Computed values

Q: What does RPBE ΔSCF on r2SCAN+rVV10 geometries give for a surface Ti atom (bonded to 5 N, and to Cl of the adsorbate; 0.1 Å above the adsorbate-free surface's top heavy atom; one of 2 alike) beside the adsorbed product of the step TiCl3* → TiCl2* + Cl* (earlier: TiCl4 dissociates at its bond to Cl) on bare TiN (100) substrate (coverage 0.86 per nm²) (remark: its lab check passed, but had no case like this; its calibration, in a metal, may not carry over; the product may have lower forms)?
A: The Ti 2p3/2 core-level binding energy (CLBE, Fermi-level reference, aligned to one measured peak) is 455.25 eV.

Q: What does PBEsol ΔSCF on r2SCAN+rVV10 geometries give for a surface Ti atom (bonded to 8 Si, and to S of the adsorbate; 0.1 Å below the adsorbate-free surface's top heavy atom) beside reacted SOCl2 (split into S (on Si and Ti), O (on Si and Ti) and 2 × Cl (on Ti)) on bare C54-TiSi2(001) (coverage 0.64 per nm²) (remark: its lab check passed, but had no case like this; the thin slab distorts; the surface is metastable, as it has a lower form; its calibration, in a metal, may not carry over; other products may be lower)?
A: The Ti 2p3/2 core-level binding energy (CLBE, Fermi-level reference, aligned to one measured peak) is 453.79 eV.

Task: estimate the HSE06 ΔSCF on r2SCAN+rVV10 geometries result for a surface Ti atom (bonded to 5 O, and to F of the adsorbate; 2.4 Å below the adsorbate-free surface's top heavy atom) beside reacted F2 (split into 2 × F (on Ti)) on chlorinated rutile TiO2(110), with 2.6 terminal Cl and 2.6 bridging Cl per nm² (coverage 0.87 per nm²) (remark: its lab check passed, but had no case like this; its calibration, in a metal, may not carry over; other products may be lower; less sure for a transition metal in a compound).
Answer: Ti 2p3/2 binding energy (referenced to the vacuum level of the adsorbate-free surface, calibrated to one measured line) 464.58 eV